Calculated properties

G0W0 with the Wannier-Mott model (from r2SCAN) predicts that cubic ordered Mg0.75Zn0.25Te (space group No. 215) (remark: with the binding by the Wannier-Mott model) has a calculated optical bandgap at the G0W0/BSE level of 3.43 eV. r2SCAN+U predicts that the (10-10) surface of 2H-BaNiO3 (space group P63/mmc) (no spin) has an ionisation energy of 4.20 eV.